Simulation summary

TaV₃O₈ (Amm2, orthorhombic), uniaxially strained by +1% along [010] / PBEsol / density of electronic states g(E) within roughly 0.4 eV on either side of the Fermi level 0.402 states/eV per atom / spin polarization P close to the Fermi level 79.24 % / largest atomic spin magnetic moment 1.618 μB / energy relative to the unstrained structure 0.529 meV/atom / stress along the uniaxial loading direction (positive for tension) 1.461 GPa
AuCu₂Sn₃ (Cm, monoclinic) / PBE / density of electronic states g(E) within roughly 0.4 eV on either side of the Fermi level 0.380 states/eV per atom
ordered W₀.₇₅Mo₀.₂₅Ge₀.₅Si₁.₅ (C2/m, monoclinic), biaxially strained by -2% in the (100) plane / SCAN / density of electronic states g(E) within roughly 0.4 eV on either side of the Fermi level 0.120 states/eV per atom
SnW2O8 (Cmmm) / PBE / density of electronic states g(E) within roughly 0.4 eV on either side of the Fermi level 0.144 states/eV per atom